Calculated properties

Task: estimate the r²SCAN+rVV10 result for the band of the umbrella of CH3 bonded to Si (3 modes per cell) at the reacting site before the step O-SiMe3* + Sn(NMe2)4 → O-Sn(NMe2)3* + SiMe3(NMe2) (earlier: SiMe3(NMe2) binds at O-H and loses NMe2 as HNMe2) on Q³ α-cristobalite SiO2(101) surface (4.9 SiOH nm⁻²) (1.6 nm² supercell) (remark: such values missed their lab check in r2SCAN+rVV10).
Answer: harmonic wavenumber of the band's lowest mode 1268 cm-1 and harmonic wavenumber of the band's highest mode 1279 cm-1

Q: What does HSE06 on r²SCAN geometries give for an O atom (bonded to 1 Ga and 2 Zn; 2.87 Å from the defect) at an O vacancy (charge +2; the missing O was bonded to 2 In and 2 Zn; nearest metals In at 1.8 Å, Zn at 2.0 Å, Zn at 2.3 Å, In at 3.0 Å and Ga at 3.3 Å) in amorphous phase of In-Ga-Zn-O with 2:3:1 cation stoichiometry (remark: such values missed their lab check; a learned potential made the glass)?
A: The quadrupole coupling C_Q of ¹⁷O is 4.89 MHz.

Task: estimate the r²SCAN ΔSCF on r²SCAN+rVV10 geometries result for a C atom (bonded to H, 2 C and Hf; one of 10 alike) of intact adsorbed HfCp2Cl2 on TiN(100) (clean surface) (at a coverage of 0.86/nm²) (remark: not checked against measurements; the hole is probably overscreened in this small cell; a charge-transfer final state, so the main line may lie higher).
Answer: core-level C 1s binding-energy shift (relative to C bonded to H, 2 C and Hf in gaseous HfCp2Cl2, after adding the adsorbate-free surface's work function) -2.44 eV and final-state (screening) part of the C 1s shift (relative to C bonded to H, 2 C and Hf in gaseous HfCp2Cl2, after adding the adsorbate-free surface's work function) -2.39 eV

Task: estimate the one-shot HSE06 on r²SCAN+rVV10 orbitals and geometries result for a free-standing α-PbO2-type (Pbcn) GeO2(001) slab with 6 cation layers (orientation referred to a 4.3 Å × 5.3 Å × 4.8 Å cell, 2×1 periodic cell, after adsorption of 2 H2O per 46 Å² on each face) (remark: not checked against measurements; sensitive to the arrangement of H).
Answer: change in ionisation energy from the bare film (from the bulk band edge, mean of both faces) -1.46 eV

Q: What does r2SCAN give for diffusion of the pair of substitutional Cl and a vacancy on Al sites along the Σ5 (310)[001] symmetric tilt grain boundary in CsCl-type IrAl (remark: not checked against measurements)?
A: The segregation energy from the same defect in bulk IrAl (negative if bound) is -2.31 eV.

Task: estimate the r²SCAN+rVV10 result for Si2Cl6 adsorbed on chlorinated rutile TiO2(110) with 2.6 terminal and 2.6 bridging Cl per nm² (molecular adsorption, coverage 0.87 nm⁻²).
Answer: vacuum level shift on adsorption -0.26 eV

Task: estimate the r2SCAN result for the 9 O atoms (those within 4 Å of the defect) at an O vacancy (charge +2; the missing O was bonded to 2 In and 2 Zn; nearest metals Zn at 2.3 Å, Zn at 2.4 Å, In at 2.5 Å, In at 2.6 Å and Zn at 2.9 Å) in amorphous indium zinc oxide with an atomic In:Zn ratio of 1:3 (remark: not checked against measurements; a learned potential made the glass; without the cell's charged background, about 0.2 eV higher per unit of positive charge).
Answer: mean initial-state O 1s binding-energy shift (relative to the same atoms without the defect) 0.32 eV

Q: What does r²SCAN-D4//ωB97X-D3(BJ) give for gaseous CoCp(C4H6)⁻ (doublet, rearranged, anion of: (butadiene)(cyclopentadienyl)cobalt) (remark: a ground state's spin is unsure)?
A: The electronic energy of the quartet relative to the doublet is 0.52 eV.

Task: estimate the rev-vdW-DF2 result for Al(CH3)3(ad) on a Mo(321) slab preloaded with 1.8 acac ligands per nm² (1.67 nm² cell, acac: acetylacetonate) (remark: an adsorbed state may be short-lived; it may split as it lands; the layer has a lower arrangement that the search missed).
Answer: net Bader charge on the adsorbate -0.32 e, work function change on adsorption -0.02 eV and highest harmonic wavenumber of the adsorbate 3023 cm-1

Q: What does LDA + Kubo-Greenwood on PBEsol geometries give for Ru48Al12N40 with an amorphous structure (generated by the melt-quench method, ionic motion neglected) (remark: the same calculation in r2SCAN missed its lab check on glasses; some light atoms bonded to each other; not fully relaxed; a learned potential made the glass)?
A: The residual resistivity is 221 μΩ cm.

Q: What does DD-r²SCAN give for the complex formed by Al-site Ga and interstitial H in α-Al2O3 (R-3c) (most stable geometry for each charge state) (remark: not checked against measurements)?
A: The relaxation volume (charge +1, Fermi level at the valence band top) is 5.6 Å³, the relaxation volume (charge +1, Fermi level at the conduction band bottom) is 13.6 Å³, the slope of the formation energy with tensile biaxial strain in the (001) plane (charge +1, Fermi level at the valence band top) is -52 meV/%, the slope of the formation energy with tensile strain under uniaxial stress along [100] (charge +1, Fermi level at the valence band top, minimum over orientations) is -52 meV/% and the slope of the formation energy with tensile strain under uniaxial stress along [100] (charge +1, Fermi level at the valence band top, maximum over orientations) is 5 meV/%.

Q: What does HSE06 give for Y-site Fe in bixbyite Y2O3 (charge 0, spin 5/2, on the Y site with 6 O at a mean 2.28 Å, about S6 symmetry, nucleus: Y with 6 O at 2.24 to 2.34 Å, 3.97 Å from the atom with the most spin, mean of 6 alike) (remark: hardly checked against measurements for such a metal; the isotropic part lacks core polarization)?
A: The principal ⁸⁹Y hyperfine value (smallest in size) is -0.35 MHz, the principal ⁸⁹Y hyperfine value (middle in size) is -0.41 MHz and the principal ⁸⁹Y hyperfine value (largest in size) is -0.71 MHz.